Computed values

When the formation of MoO$_2$F and SiH$_3$F from MoO$_2$F$_2$ and SiH$_3$ via gas-phase abstraction is calculated with transition-state theory with Eckart tunneling on ωB97M-V//ωB97X-D3(BJ) (remark: not checked against measurements; a far lower saddle may exist; overstated, as the saddle lies below the reactants), the log10 of the per-collision reaction probability at 100 °C in the high-pressure limit is -3.0, the log10 of the per-collision reaction probability at 200 °C in the high-pressure limit is -3.3, the log10 of the per-collision reaction probability at 300 °C in the high-pressure limit is -3.5 and the log10 of the per-collision reaction probability at 400 °C in the high-pressure limit is -3.6.
When the reaction O-H* + Mo(NtBu)2(NMe2)2 → O-Mo(NtBu)2(NMe2)* + HNMe2 (Mo(NtBu)2(NMe2)2 = bis(tert-butylimido)bis(dimethylamido)molybdenum) at a full inhibitor layer of (dimethylamino)trimethylsilane (bound by SiMe3(NMe2) + H* → SiC3H9* + C2H7N; 2.7 per nm²), less one molecule per cell, on a-Al$_2$O$_3$ slab with 7.2 surface OH per nm² (surface cell area 1.11 nm², p = 10 Pa) is calculated with transition-state theory on rev-vdW-DF2//r2SCAN+rVV10 (remark: not checked against measurements; from a constrained structure, not a true saddle; one patch of a glass that a learned potential made; the slab has a lower form; the true top may be higher; with estimated vibrations), the log10 γ (γ = reaction probability per collision) at 250 °C is -10.6.
When the gas-phase formation of In(NH$_2$NH)(CH$_3$)$_2$ and CH$_4$ from In(CH$_3$)$_3$ and N$_2$H$_4$ by protonolysis is calculated with transition-state theory with Eckart tunneling on ωB97M-V//ωB97X-D3(BJ) (remark: this method missed its lab check on rates), the log10 of the per-collision reaction probability at 100 °C in the high-pressure limit is -14.1, the log10 of the per-collision reaction probability at 200 °C in the high-pressure limit is -12.4, the log10 of the per-collision reaction probability at 300 °C in the high-pressure limit is -11.1 and the log10 of the per-collision reaction probability at 400 °C in the high-pressure limit is -10.1.
When the gas-phase ligand-exchange reaction SnCl$_4$ + Zn(C$_2$H$_5$)$_2$ → Sn(C$_2$H$_5$)Cl$_3$ + Zn(C$_2$H$_5$)Cl is calculated with transition-state theory with Eckart tunneling on ωB97M-V//ωB97X-D3(BJ) (remark: not checked against measurements), the log10 of the per-collision reaction probability at 100 °C in the high-pressure limit is -7.3, the log10 of the per-collision reaction probability at 200 °C in the high-pressure limit is -7.0, the log10 of the per-collision reaction probability at 300 °C in the high-pressure limit is -6.8 and the log10 of the per-collision reaction probability at 400 °C in the high-pressure limit is -6.7.
We ran transition-state theory with Eckart tunneling on ωB97M-V//ωB97X-D3(BJ) on the gas-phase ligand-exchange reaction SiHCl$_3$ + SiH$_2$I$_2$ → SiHCl$_2$I + SiH$_2$ClI (remark: not checked against measurements) and found that its log10 of the per-collision reaction probability at 100 °C in the high-pressure limit is -28.7, its log10 of the per-collision reaction probability at 200 °C in the high-pressure limit is -23.8, its log10 of the per-collision reaction probability at 300 °C in the high-pressure limit is -20.6 and its log10 of the per-collision reaction probability at 400 °C in the high-pressure limit is -18.3.
We ran transition-state theory with Eckart tunneling on ωB97M-V//ωB97X-D3(BJ) on the gas-phase formation of SiCl$_3$NHNH$_2$ and HCl from SiCl$_4$ and N$_2$H$_4$ by protonolysis (remark: this method missed its lab check on rates) and found that its log10 of the per-collision reaction probability at 100 °C in the high-pressure limit is -12.8, its log10 of the per-collision reaction probability at 200 °C in the high-pressure limit is -11.1, its log10 of the per-collision reaction probability at 300 °C in the high-pressure limit is -10.0 and its log10 of the per-collision reaction probability at 400 °C in the high-pressure limit is -9.2.
We ran transition-state theory with Eckart tunneling on ωB97M-V//ωB97X-D3(BJ) on the gas-phase oxidative addition Ru(dmbd)(CO)2 + CH4 → RuH(dmbd)(CH3)(CO)2 (dmbd: 2,3-dimethylbutadiene) (remark: this method missed its lab check on rates; may be far slower at low pressure) and found that its log10 of the per-collision reaction probability at 100 °C in the high-pressure limit is -12.1, its log10 of the per-collision reaction probability at 200 °C in the high-pressure limit is -10.5, its log10 of the per-collision reaction probability at 300 °C in the high-pressure limit is -9.3 and its log10 of the per-collision reaction probability at 400 °C in the high-pressure limit is -8.5.
We ran transition-state theory with Eckart tunneling on ωB97M-V//ωB97X-D3(BJ) on the gas-phase reaction HCl + Si(OH)(OSiH3)3 → H2O + SiCl(OSiH3)3 (second reactant: a molecular model of a lone silanol; surface modeled: silica) (remark: not checked against measurements) and found that its log10 of the per-collision reaction probability at 100 °C in the high-pressure limit is -17.3, its log10 of the per-collision reaction probability at 200 °C in the high-pressure limit is -14.8, its log10 of the per-collision reaction probability at 300 °C in the high-pressure limit is -13.1 and its log10 of the per-collision reaction probability at 400 °C in the high-pressure limit is -11.9.
We ran transition-state theory on optB88-vdW//r2SCAN+rVV10 on the reaction [C4H7O]* + Ru(chd)(CO)3 → [C4H7O]Ru(chd)(CO)2* + CO (Ru(chd)(CO)3 = tricarbonyl(1,3-cyclohexadiene)ruthenium) at a full inhibitor layer of butanal (bound by butanal → C4H7O* + ½ H2; 5.6 per nm²) on clean TiN(100) (surface cell area 1.78 nm², p = 10 Pa) (remark: not checked against measurements; from a constrained structure, not a true saddle; with estimated vibrations) and found that its log10 γ (γ = reaction probability per collision) at 250 °C is -46.1.
We ran transition-state theory with Eckart tunneling on ωB97M-V//ωB97X-D3(BJ) on the vapor-phase abstraction reaction of WF$_6$ with hydrogen atoms producing WF$_5$ and HF (remark: not checked against measurements; strong spin-orbit coupling is left out) and found that its log10 of the per-collision reaction probability at 100 °C in the high-pressure limit is -9.1, its log10 of the per-collision reaction probability at 200 °C in the high-pressure limit is -7.8, its log10 of the per-collision reaction probability at 300 °C in the high-pressure limit is -6.8 and its log10 of the per-collision reaction probability at 400 °C in the high-pressure limit is -5.9.
When the reaction O-H* + Mo(NtBu)2(NMe2)2 → O-Mo(NtBu)2(NMe2)* + HNMe2 (Mo(NtBu)2(NMe2)2 = bis(tert-butylimido)bis(dimethylamido)molybdenum) on W native oxide, modeled as a-WO$_3$ with 4.1 OH/nm² (surface cell area 1.46 nm², p = 10 Pa) is calculated with transition-state theory on HSE06-D3(BJ)//r2SCAN+rVV10 (remark: r2SCAN+rVV10 missed its lab check on sticking probabilities; an upper limit; no saddle was found; one patch of a glass that a learned potential made), the log10 γ (γ = reaction probability per collision) at 250 °C is 0.0.
We ran transition-state theory on rev-vdW-DF2//r2SCAN+rVV10 on the reaction O-H* + HfCl4 → O-HfCl3* + HCl at a full inhibitor layer of trimethoxy(propyl)silane (bound by Si(nPr)(OMe)3 + H* → SiC5H13O2* + CH4O; 2.3 per nm²), less one molecule per cell, on hydroxylated m-ZrO$_2$($\bar{1}$11) with 4.5 × 10¹⁴ bridging OH/cm² (surface cell area 1.33 nm², p = 10 Pa) (remark: not checked against measurements; no saddle was found; the products lie above the transition state; with estimated vibrations) and found that its log10 γ (γ = reaction probability per collision) at 250 °C is 0.0.